First-principles data

- K2MnF2Cl4 [I4/mmm]: WC magnetization M 0.33 μB per atom
- cubic RhAsTe [P2_13, cubic], at the lattice parameters of RhAsSe: r2SCAN (remark: without LO-TO splitting) highest-frequency Γ mode without LO–TO splitting 299 1/cm
- tetragonal Hf2Ti2O [P4/mmm, tetragonal], at the lattice parameters of Hf2Zr2O: PBEsol softest optical mode frequency at q = 0 (negative if unstable) 100.2 1/cm
- monoclinic RuAl [P2/m, monoclinic]: LDA (VWN) density of states within about 0.2 eV of the Fermi energy 0.562 states/eV per atom
- rhombohedral In2Al3As3Bi2 [R3m, rhombohedral]: PET-OMat-S (machine-learned potential) bulk elastic modulus 43 GPa
- monoclinic InAlS3 [Cc, monoclinic]: r2SCAN computed smallest direct gap 2.307 eV
- LiSn2I5 [C2]: PBEsol softest optical mode frequency at q = 0 (negative if unstable) 26.73 1/cm, ε_∞ (isotropic average) 8.273, n_avg (long-wavelength limit, mean over directions) 2.876
- triclinic MgGaAlSeSTe2 [P1, triclinic], biaxially strained by +0.5% in the (010) plane: MACE-MPA-0 (machine-learned potential) atomic volume 29.1 Å^3/atom
- Rh2CuAl3 [P3m1]: r2SCAN bulk resistivity at room temperature 21.0 micro-ohm cm
- monoclinic CdZn2STeSe [C2, monoclinic]: PBEsol (remark: doubtful) ε_∞ (isotropic average) 7.838, n_avg (long-wavelength limit, mean over directions) 2.800
- tetragonal La3AuGa2 [P4/mmm, tetragonal]: PBEsol elastic stiffness coefficient c33 72.02 GPa, elastic stiffness coefficient c44 29.29 GPa, Poisson's ratio (Hill) 0.346, longitudinal sound velocity v_l (polycrystalline) 3.329 km s⁻¹, speed of sound (shear waves, polycrystal) 1.617 km s⁻¹, Debye temperature from elastic constants 183.8 K
- orthorhombic ordered Cd0.5Zn0.5Te [Pmm2, orthorhombic], biaxially strained by -1% in the (001) plane: bond-order (force field) atomic volume 30.4 Å^3/atom
- cubic SrHe2TiF6 [Fm-3m, cubic]: LDA Poisson's ratio (Hill) 0.346
- AgCuGa2Se4 [I-42m]: r2SCAN volumetric mass density 5.586 g/cm3, ⟨d_NN⟩ 2.442 Å, lattice parameter a 5.625 Å, c 11.78 Å, average distance from the Ga site to its 4 nearest neighbors 2.448 Å
- tetragonal MgMnCo4Au2N2 [I4/mmm, tetragonal]: r2SCAN (remark: without LO-TO splitting) highest-frequency Γ mode without LO–TO splitting 639 1/cm
- cubic Ba6ZrSe8 [Fm-3m, cubic]: PET-OMAD-S (machine-learned potential) longitudinal sound velocity v_l (polycrystalline) 3.682 km s⁻¹, speed of sound (shear waves, polycrystal) 2.059 km s⁻¹, Debye temperature from elastic constants 207.3 K